DFT results

Q: What does r2SCAN give for PrZrN2 [R-3m]?
A: The formation energy is -1.74 eV per atom.

Q: What does r²SCAN+rVV10 give for NbFeAs [Pnma]?
A: The formation energy is -0.41 eV per atom.

Task: estimate the r2SCAN result for CaY2CF4 [R3m].
Answer: formation energy -3.03 eV per atom

Q: What does PBE give for NbSeS [R3m] (without spin polarization)?
A: The formation energy is -0.97 eV per atom.

Q: What does r2SCAN give for ThCu2Sn2 [P4/nmm]?
A: The formation energy is -0.37 eV per atom.

Task: estimate the r2SCAN result for Ir2PdPt2 [I4/mmm].
Answer: formation energy -0.01 eV per atom

Task: estimate the r²SCAN+rVV10 result for GaSbO4 [P21212].
Answer: formation energy -1.86 eV per atom

Q: What does r2SCAN give for HfTa2BeB5 [C2]?
A: The formation energy is -0.83 eV per atom.

Task: estimate the r2SCAN result for TbCoGe3 [Cmmm].
Answer: formation energy -0.52 eV per atom

Task: estimate the vdW-DF-cx result for BaGeCl4 [C2/c].
Answer: formation energy -1.84 eV per atom

Task: estimate the r²SCAN+U result for BiCoO3 [Pnma].
Answer: formation energy -1.21 eV per atom

Task: estimate the r2SCAN result for AuCu3-type LaPd3.
Answer: formation energy -0.82 eV per atom

Q: What does r2SCAN give for RbAcS2 [R-3m]?
A: The formation energy is -2.18 eV per atom.

Q: What does r²SCAN+rVV10 give for Si(BO3)Cl [Cc]?
A: The formation energy is -2.50 eV per atom.

Q: What does r²SCAN+rVV10 give for TlLaO2 [P-3m1]?
A: The formation energy is -2.57 eV per atom.

Q: What does PBEsol give for Pt3Cu2Ga [P6_3/mcm]?
A: The formation energy is -0.29 eV per atom.

Task: estimate the r2SCAN result for PbMgZrF8 [C2/c].
Answer: formation energy -3.58 eV per atom

Q: What does r2SCAN give for Pt3Cu2Zn [Cmmm]?
A: The formation energy is -0.34 eV per atom.

Q: What does r²SCAN+rVV10 give for HgSb2F12 [R-3]?
A: The formation energy is -2.33 eV per atom.

Q: What does r²SCAN+rVV10 give for vacancy-ordered double perovskite Rb2SnBr6 [Fm-3m]?
A: The formation energy is -1.40 eV per atom.

Q: What does r2SCAN give for BaPd2Si [Pnma]?
A: The formation energy is -0.65 eV per atom.

Q: What does r²SCAN+rVV10 give for Mg2PdAg [P4/mmm]?
A: The formation energy is -0.45 eV per atom.

Task: estimate the r²SCAN+rVV10 result for Ac3Th6C7 [P-3m1].
Answer: formation energy -0.31 eV per atom

Q: What does HSE06+D3 give for NbS2Cl2 [C2/m]?
A: The formation energy is -1.20 eV per atom.